Calculated properties

## Pb₄SnS₄Se (010) surface (Imm2, #44), t_film = 5.9 Å
HSE06 hybrid DFT results
surface energy: 0.05 J/m²

## Ti₄WRu₃ (110) surface (P4/mmm, #123), t_film = 10.8 Å
SG4 results
remark: doubtful: it includes the strain energy of another functional's geometry
surface energy: 2.96 J/m²

## Ca₄Zn₂Al (101̄1) surface (R3̄m, #166), t_film = 8.7 Å
DFT-LDA results
remark: doubtful: it includes the strain energy of another functional's geometry
surface energy: 0.63 J/m²

## HfTi2Ga2 (P4/mbm), (100) surface, 7.2 Å film
HSE06 hybrid DFT results
remark: doubtful: it includes the strain energy of another functional's geometry
surface energy: 2.18 J/m²

## CsSnBi (101̄0) surface (P6₃mc, #186), t_film = 15.8 Å
r2SCAN meta-GGA results
surface energy: 0.41 J/m²

## Y2Sc2CSb2 (I4/mmm), (100) surface, 6.7 Å film
HSE06 hybrid DFT results
remark: doubtful: it includes the strain energy of another functional's geometry
surface energy: 1.09 J/m²

## Fe₂Co₃ (0001) surface (R3̄m, #166), t_film = 4.0 Å
DFT-LDA results
surface energy: 3.26 J/m²

## BaAgZn₂ (112̄0) surface (R3̄m, #166), t_film = 6.7 Å
HISS+SOC results
remark: doubtful: it includes the strain energy of another functional's geometry
surface energy: 0.67 J/m²

## La3Al3Si (Imm2), (010) surface, 8.8 Å film
GGA-PBEsol results
surface energy: 1.21 J/m²

## Sc4FeGa (C2/c), (001) surface, 10.6 Å film
r2SCAN meta-GGA results
surface energy: 1.55 J/m²

## Ba3Ga2Si4 (C2/m), (001) surface, 8.8 Å film
SOGGA results
remark: doubtful: it includes the strain energy of another functional's geometry
surface energy: 0.70 J/m²

## Mg₃La₃Ir₂Au (101̄0) surface (P6̄2m, #189), t_film = 19.6 Å
r²SCAN+SOC results
remark: doubtful: it includes the strain energy of another functional's geometry
surface energy: 0.94 J/m²

## Ti₂RuCoSi₂ (100) surface (Pmn2₁, #31), t_film = 5.7 Å
r²SCAN+rVV10 results
surface energy: 2.76 J/m²

## ScAgF₄ (010) surface (P2₁/c, #14), t_film = 10.3 Å
GGA-PBEsol results
surface energy: 0.51 J/m²

## CdHgS2 (Pna21), (100) surface, 14.3 Å film
GGA-PBEsol results
surface energy: 0.30 J/m²

## Hf2TiNi2 (Immm), (001) surface, 8.4 Å film
r2SCAN meta-GGA results
surface energy: 2.25 J/m²

## YPtGa₄ (110) surface (Cmcm, #63), t_film = 4.1 Å
PET-MAD-S 1.6 (machine-learned potential) results
surface energy: 1.19 J/m²

## La₆GaSb₂ (101̄0) surface (P6̄2m, #189), t_film = 14.7 Å
GGA-PBEsol results
surface energy: 0.92 J/m²

## CdIn₄As₄Se (112̄0) surface (R3m, #160), t_film = 6.5 Å
SOGGA results
surface energy: 0.55 J/m²

## orthorhombic MnCoGe (010) surface, t_film = 3.7 Å
HSEsol results
remark: doubtful: it includes the strain energy of another functional's geometry
surface energy: 1.26 J/m²

## PtAu₃ (112̄0) surface (P6̄m2, #187), t_film = 7.0 Å
HISS results
remark: doubtful: it includes the strain energy of another functional's geometry
surface energy: 1.26 J/m²

## Fe₂Ni₇ (0001) surface (P3̄1m, #162), t_film = 18.1 Å
WC results
remark: doubtful: it includes the strain energy of another functional's geometry
surface energy: 2.14 J/m²

## ordered MgSe₀.₅Te₀.₅ (110) surface (P4/mmm, #123), t_film = 14.3 Å
r2SCAN meta-GGA results
surface energy: 0.24 J/m²

## EuHg (110) surface (Pm3̄m, #221), t_film = 8.1 Å
r2SCAN meta-GGA results
surface energy: 0.68 J/m²

## W₂MoVO₈ (010) surface (Cmmm, #65), t_film = 10.2 Å
PET-OMat-S (machine-learned potential) results
surface energy: 0.93 J/m²

## CaZn₂Si₂ (100) surface (I4/mmm, #139), t_film = 4.2 Å
HSE06 hybrid DFT results
remark: doubtful: it includes the strain energy of another functional's geometry
surface energy: 0.93 J/m²

## YNbSn (100) surface (P4/nmm, #129), t_film = 10.4 Å
MACE-MPA-0 (machine-learned potential) results
surface energy: 1.32 J/m²

## TiV₂Cr (110) surface (P4/mmm, #123), t_film = 6.2 Å
HSE06 hybrid DFT results
remark: doubtful: it includes the strain energy of another functional's geometry
surface energy: 2.47 J/m²

## ZnInNO (100) surface (Pca2₁, #29), t_film = 11.7 Å
GGA-PBEsol results
surface energy: 1.15 J/m²

## Pd₂AgSb (110) surface (Fm3̄m, #225), t_film = 9.1 Å
DFT-LDA results
remark: doubtful: it includes the strain energy of another functional's geometry
surface energy: 1.08 J/m²

## Ba₃Lu₂O₆ (101) surface (I4/mmm, #139), t_film = 4.2 Å
HSE06 hybrid DFT results
surface energy: 0.64 J/m²

## CaAuInGa (Cmc21), (110) surface, 12.5 Å film
GGA-PBEsol results
surface energy: 1.01 J/m²